First-principles data

| Formula | Symmetry | Case | Functional | Theoretical smallest valence-to-conduction band gap at the same k-point [eV] |
|---|---|---|---|---|
| orthorhombic GeH$_{2}$ClI | Pna2$_{1}$, orthorhombic | under 4 GPa pressure | r2SCAN0 | 5.233 |